Computed values

Wulff-shaped particle of tetragonal (P42/nmc) ZrO2, bare, from bulk and surface energies alone by LDA on r2SCAN+rVV10 geometries (remark: the same calculation in r2SCAN+rVV10 missed its lab check; rough under about 2 nm) => equivalent sphere diameter below which it is more stable than the monoclinic (P21/c) phase (at that phase's density) 0.67 nm
Wulff-shaped particle of non-polar orthorhombic (Pbcn) HfO2, with water at a chemical potential of -1.0 eV from a free molecule's energy at 0 K, from bulk and surface energies alone by r2SCAN on r2SCAN+rVV10 geometries (remark: the same calculation in r2SCAN+rVV10 missed its lab check; rough under about 2 nm) => equivalent sphere diameter below which it is more stable than the monoclinic (P21/c) phase (at that phase's density) 0.57 nm